benzotriazole adsorbed on amorphous SiO2 with 4.1 F per nm², 0.69 intact molecules per nm² | r²SCAN+rVV10 (remark: one small patch, and a learned potential made the glass; the surface is metastable, as it has a lower form) | adsorbate charge state from Bader charge analysis (net charge, electron gain negative) 0.05 e | adsorption-induced vacuum level shift -0.46 eV
charge-compensated La/Ga co-doped polar orthorhombic Hf0.5Zr0.5O2 (Pca2_1) with La on 6.25% and Ga on 6.25% of cation sites and vacancies on 3.12% of O sites, unstressed, one Hf14Zr14La2Ga2O62 special quasi-random structure, single-domain, long axis labelled 1, positive 3 along the polarization relative to the fluorite parent phase | r²SCAN+rVV10 (remark: not checked against measurements) | C11 337 GPa | C22 338 GPa | C33 352 GPa | C23 121 GPa | C13 112 GPa | C12 134 GPa
Cl-covered Si(110), reaction H2(g) + Cl* → H* + HCl(g) (exchange with a surface group; the two bonds swap partners) at a surface Si atom, 1.25 nm² cell | HSE06-D3(BJ)//r²SCAN+rVV10 (remark: not checked against measurements; a higher saddle may lie on the way; includes the strain of a crowded layer) | surface reaction barrier from the adsorbed reactant, E_act 1.96 eV | TS energy vs. separated reactants 1.91 eV | barrier for the back reaction of the adsorbed products 1.83 eV
a-In–Ga–Zn–O with cation ratio In:Ga:Zn = 10:1:1, O atom (bonded to 4 In at 2.11 to 2.39 Å), quenched, defect-free, sample ID 1 | r²SCAN with semicore states (remark: such values missed their lab check; a learned potential made the glass) | nuclear quadrupole coupling constant C_Q of ¹⁷O 3.28 MHz
reaction Mo(CH2CHCH2)Cp(CO)* → Mo(CH2CHCH2)(CO)* + (Cp)* on Mo(321) | RPBE//rev-vdW-DF2 (remark: this method puts whole depositions too far uphill) | reaction energy E_rxn, non-interacting separate adsorbates -1.09 eV
(001)-oriented polar orthorhombic Hf0.5Zr0.5O2 (space group Pca2_1) between short-circuited (110)-oriented tungsten electrodes, monodomain layer 8 cation planes thick, ordered cation sublattice, abrupt junctions, bcc W strained to be commensurate with the layer, P measured from cubic fluorite, O-rich upper interface (1/2 extra per outermost cation), polarized toward it | PBEsol on r²SCAN+rVV10 geometries (remark: the same calculation in HSE06 missed its lab check) | electron Schottky barrier height with polarization pointing away from the interface 1.29 eV | n-type Schottky barrier with polarisation pointing towards the interface 1.18 eV | Schottky barrier for holes ΦBp (P away from the contact) 2.75 eV | φBp at the interface where P points from the film into the electrode 2.87 eV
alpha-Al2O3 [R-3c, no. 167], Ru_{Al} center, spin magnetic moments of 2 and 1 μB in charge states -3 and -4, respectively, metastable in charge state -3 | HSE06 (remark: one charge is never the lowest (negative U); an unsure charge correction; one vibration describes it poorly; such values missed their lab check) | SHR in charge state -3, from the geometry of charge state -4 68 | ħω_eff, charge state q = -3, along the -3/-4 configuration coordinate 40 meV | ħω_eff, charge state q = -4, along the -3/-4 configuration coordinate 47 meV | emission linewidth at 0 K for hole capture by the -4 charge state 0.56 eV
gaseous PdCp(OH), name: (cyclopentadienyl)(hydroxo)palladium | r²SCAN-D4//ωB97X-D3(BJ) (remark: not checked against measurements; a ground state's spin is unsure) | vertical IP 7.46 eV | adiabatic ionization energy (AIE) 7.22 eV | VEA 1.10 eV | adiabatic EA 1.70 eV
NiAl [Pm-3m, no. 221], vacancy-assisted Zn migration, substitutional on the Ni site, paired with V_Ni | r2SCAN (remark: not checked against measurements) | impurity–vacancy binding energy (positive if attractive) 0.06 eV
gaseous OsMe, name: methylosmium | ωB97M-V//ωB97X-D3(BJ) (remark: a ground state's spin is unsure) | change in anion energy upon geometry optimization from the neutral structure -0.02 eV
a-In–Ga–Zn–O with cation ratio In:Ga:Zn = 4:1:1, O atom (bonded to 1 In, 1 Ga and 2 Zn; 3.07 Å from the defect) at interstitial H (charge -1; as a hydroxyl; nearest metals Ga at 2.5 Å, Zn at 2.7 Å, In at 2.7 Å, Zn at 3.1 Å and In at 3.2 Å) | r2SCAN (remark: not checked against measurements; a learned potential made the glass; it may ionize in a larger cell; metals trap two of the electrons, and in HSE06 such forms are almost never as stable as charge +1; without the cell's charged background, about 0.2 eV higher per unit of positive charge; with the core hole its sign may differ) | initial-state oxygen 1s core-electron binding energy minus its mean value in the film without defects 0.23 eV | change in the atom's initial-state O 1s binding energy on introducing the defect -0.06 eV
free pair of neutral sodium and tungsten atoms, putative electronic ground state | scalar-relativistic r²SCAN | ΔE from the lowest to the next-lowest electronic configuration found at R = 0.25 Å 0.77 eV | ΔE from the lowest to the next-lowest electronic configuration found at R = 0.3 Å 0.58 eV | ΔE from the lowest to the next-lowest electronic configuration found at R = 0.35 Å 0.82 eV | ΔE from the lowest to the next-lowest electronic configuration found at R = 0.6 Å 0.09 eV | ΔE from the lowest to the next-lowest electronic configuration found at R = 0.7 Å 0.53 eV | ΔE from the lowest to the next-lowest electronic configuration found at R = 0.8 Å 0.13 eV
RhCl2* dissociation to RhCl* + Cl* at the (111) surface of rhodium | r²SCAN+rVV10//rev-vdW-DF2 (remark: this method puts whole depositions too far uphill; the slab's lower magnetic state isn't used) | reaction energy E_rxn, non-interacting separate adsorbates 0.16 eV
an N vacancy with added F near the interface of Al2O3 on GaN(0001), 1.5 Å into the GaN from interface 1, the Ga face, (0001), of GaN against Al2O3 | HSE06 (remark: one site in one model; the defect moves or rebonds away from this site; includes a wider rearrangement of the stack; not checked against measurements) | energy gain on capture of a free F atom (positive if bound) without change of the charge state +2 4.51 eV | energy gain on capture of a free F atom (positive if bound) without change of the charge state +1 2.83 eV | fluorine binding energy referenced to the free atom (Fermi energy at the GaN valence-band maximum, positive if favourable) 2.46 eV | energy cost of removing the bound F as a free atom with EF at mid-gap of GaN 3.82 eV | energy released on binding a free F atom with the Fermi level at the bottom of the GaN conduction band 4.22 eV
reaction RuCp2* → Ru(Cp)* + (Cp)* on Ru(10-11) | harmonic transition-state theory on optB88-vdW//rev-vdW-DF2 (remark: the same calculation in rev-vdW-DF2 missed its lab check on barriers; the saddle is mainly another motion than the bond's breaking) | log10 of the rate constant of the forward reaction in s⁻¹ at 200 °C 0.4 | log10 of the rate constant of the forward reaction in s⁻¹ at 300 °C 2.6 | log10 of the rate constant of the forward reaction in s⁻¹ at 400 °C 4.1 | common logarithm of the rate constant of the back reaction in s⁻¹ per site, at 300 °C and unit coverages -23.9 | log10 of the reaction probability per gas-surface collision at 300 °C -2.7
amorphous HfO2, reaction Hf-O + HBr → Hf-Br + H-O of one molecule with one Hf-O bond, at one 2.12 Å bond picked as typical, with the attacked Hf bonded to 6 O, and the leaving O to 4 Hf at angles of 89°, 102° and 137° to the bond | r²SCAN+rVV10 (remark: this method missed its lab check on reaction energies; a learned potential made the glass; other bonds change too; the search is unsure in glasses with a metal; the molecule falls apart with no barrier) | ΔG_rxn (25 °C, each gas at 1 bar) 3.17 eV | ΔG_rxn (400 °C, each gas at 1 bar) 3.80 eV | ΔG_rxn (900 °C, each gas at 1 bar) 4.62 eV
electron-induced ion-pair dissociation of gaseous Ru(CO)3(OH2) into CO⁺ and Ru(CO)2(OH2)⁻ | r²SCAN-D4//ωB97X-D3(BJ) (remark: not checked against measurements) | minimum energy thermochemically required for the reaction at 0 K 14.66 eV
Li2AgAl [F-43m], r2SCAN structure | r²SCAN with spin–orbit coupling + Boltzmann transport with a constant relaxation time (remark: the same calculation in r2SCAN missed its lab check on Hall coefficients for a constant mean free path) | normal Hall coefficient at 295 K (low field, negative for n-type conduction) 0.737 ×10⁻¹⁰ m³/C
scission of chemisorbed SiCl2CH3 into adsorbed CH3 and adsorbed SiCl2 on CsCl-type RuSi(110) with Ru/Si termination | rev-vdW-DF2 | transition-state C–Si bond length for the bond being broken 2.40 Å | abs(ν_imag) at the TS, rigid slab 109 cm⁻¹ | Bader charge on the adsorbate in the transition state (net) 0.00 e | ZPE correction to Ea,fwd -0.02 eV
Pt7Cu [Fm-3m, no. 225] | r²SCAN with spin–orbit coupling (remark: not checked against measurements) | ρλ at constant λ 5.89 ×10⁻¹⁶ Ω m²
gaseous RuF4, name: ruthenium tetrafluoride | r²SCAN-D4//ωB97X-D3(BJ) (remark: not checked against measurements; a ground state's spin is unsure) | adiabatic ionization energy (AIE) 11.40 eV
Y3Zn11 [Immm, no. 71], relaxed using the r2SCAN functional, a the shortest axis and c the longest | r²SCAN + Boltzmann transport with a constant relaxation time (remark: this method missed its lab check on Hall coefficients for a constant mean free path; a component's sign depends on the scattering that is assumed) | ordinary Hall coefficient R0 at 295 K in a weak field parallel to a (negative for electron-like carriers) 1.36 ×10⁻¹⁰ m³/C | low-field Hall coefficient R0 for H ∥ b at T = 295 K -0.243 ×10⁻¹⁰ m³/C | ordinary Hall resistivity per unit field ρH/B at 295 K for weak B along c (negative for electron-like conduction) 1.82 ×10⁻¹⁰ m³/C | orientationally averaged weak-field ordinary Hall coefficient at 295 K 0.980 ×10⁻¹⁰ m³/C
TS of the ligand exchange TiI4(g) + Zn(C2H5)2(g) → Ti(C2H5)I3(g) + Zn(C2H5)I(g), on the S = 0 spin surface | ωB97X-D3(BJ) | modulus of the imaginary frequency ω‡ 59 cm⁻¹ | Hirshfeld group charge Q of the atoms originating from the first reactant 0.14 e
gaseous SiH(NMe2)2, name: bis(dimethylamido)hydridosilicon | ωB97X-D3(BJ) | Hirshfeld charge on Si 0.26 e | net Hirshfeld charge on the single-atom hydrogen ligand of the central silicon -0.09 e | minimum q_Hirshfeld among the NMe₂ ligands -0.10 e | most positive Hirshfeld fragment charge of a dimethylamido (NMe2) ligand -0.07 e | net Hirshfeld spin population at the Si site 0.67 | Hirshfeld Nα − Nβ for the terminal H on the central Si 0.08